Compound, Symmetry, System, Functional, Remark, Result
hexagonal ScOsGe, P-62m, "neutral hydrogen at an interstitial site (H_i), 27 atoms/cell", HSE06, -, electronic density of states near the Fermi level (within about 0.4 eV) 0.204 states/eV per atom
(10-11) rhombohedral SnSb3 surface, R-3m, film 12.3 angstroms in thickness, HISS+SOC, -, WF 4.46 eV
trigonal Mg2HfPt3, P-3m1, "neutral vacancy on the magnesium sublattice (VMg) (next to 3 Hf, 3 Mg and 8 Pt), 36 atoms/cell", LDA, -, electronic density of states near the Fermi level (within about 0.4 eV) 0.470 states/eV per atom
Ti3Si5C8, Pm, "neutral C vacancy (site 6 of 8), 32-atom cell, from the pure elements", r²SCAN, -, energy of formation 2.30 eV
rhombohedral HfSeH2, R-3m, "neutral vacancy on the hydrogen sublattice (VH) (10-fold site), 32 atoms/cell", LDA, -, calculated E_gap (HOMO-LUMO) 0.000 eV
Ba2UMnO6, Fm-3m, -, PBEsol, -, formation energy per atom -2.82 eV atom⁻¹
rhombohedral Hf6InN, R-3, "neutral indium-on-hafnium antisite (InHf), 32 atoms/cell", r²SCAN, -, average outward movement of the atoms coordinating the defect site 0.071 angstrom; maximum change in position of a host atom 0.117 angstrom
tetragonal SrAu2Ag2, I4/mmm, -, PBEsol, -, formation energy per atom -0.35 eV atom⁻¹
BaAuNiSn2, P4/nmm, -, SCAN+rVV10, doubtful, electronic density of states near the Fermi level (within about 0.2 eV) 0.453 states/eV per atom
(010) orthorhombic WAlO4 surface, Cmmm, film 13.3 angstroms in thickness, PBEsol, -, γ_surf 0.86 J m⁻²
cubic V6PtNi, Pm-3, "lithium incorporated on the nickel sublattice (Li_Ni), substituted fraction x = 1/4", SCAN+rVV10, -, electronic density of states near the Fermi level (within about 0.4 eV) 1.095 states/eV per atom
ZrMo4, -, "film, in (100) orientation,, thickness ≈ 7 Å, indexed as {210} in the underlying cubic cell, W substituted for the outermost Mo", optPBE-vdW, -, calculated electronic band gap 0.00 eV
alpha′-AlH3, -, "neutral vacancy on the hydrogen sublattice (VH) (site 2 of 4), in the aluminum-rich limit, using a cell of 72 atoms", PBEsol+D3(BJ), doubtful: it includes the strain energy of another functional's geometry, energy of formation 1.37 eV
trigonal AlAsSiS, P3m1, "2D sheet, 1 layer thick", r2SCAN+D4+SOC, -, directionally averaged hole effective mass (harmonic mean) 0.181 m_0
Mg6Pt2Ag, P-3m1, -, HSE12, -, electronic density of states near the Fermi level (within about 0.2 eV) 0.289 states/eV per atom
Mg3N2, Ia-3, "Ge substituting for Mg, 1 in 24", PBEsol, -, substitution energy E_sub 2.92 eV